Pd2As in Cmc21, #36 by r²SCAN+rVV10 -> magnetic moment 0.00 Bohr magnetons per atom
CdAuCuO in Pbcm, #57 by r2SCAN meta-GGA -> magnetic moment 0.00 Bohr magnetons per atom
CoSr2Se4 in P21/c, #14 by r2SCAN meta-GGA -> magnetic moment 0.00 Bohr magnetons per atom
MnCoAl in Imma by r2SCAN meta-GGA -> magnetic moment 0.00 Bohr magnetons per atom
ZrMoGa3 in C2 by r2SCAN meta-GGA -> magnetic moment 0.00 Bohr magnetons per atom
Cu2Ca2O5 in Pna21, #33 by r2SCAN meta-GGA -> magnetic moment 0.00 Bohr magnetons per atom
Cu2BaO3 in Fddd, #70 by r²SCAN+U -> magnetic moment 0.00 Bohr magnetons per atom
Rb3AgO in P63/mmc by r2SCAN meta-GGA -> magnetic moment 0.00 Bohr magnetons per atom